Calculated properties

DFT-r2SCAN run on InGaZnO4 quenched into the amorphous state at 270 K ps⁻¹, O atom (bonded to 1 In and 2 Ga at 1.83 to 2.18 Å), pristine structure from quench run 4 (remark: such values missed their lab check; a learned potential made the glass) finished: quadrupole coupling C_Q of ¹⁷O = 4.63 MHz, field-gradient asymmetry η = 0.82